Computed values

LDA (VWN) run on intermetallic TiWRuCo in P4mm finished: average DOS within approximately ±0.2 eV of the Fermi level = 0.875 states/eV per atom, mean Fermi speed = 2.981 10⁵ m/s, spin polarization near the Fermi level = -4.39 %, maximum local spin moment = 0.374 Bohr magnetons